Simulation summary

Crystal & System & Functional & Lowest q = 0 optical phonon frequency ν$_{opt}$ (minus sign if imaginary) [cm-1] \\
\hline
WC-type VC & under biaxial strain of +1% in the (0001) plane & r²SCAN & 443.6 \\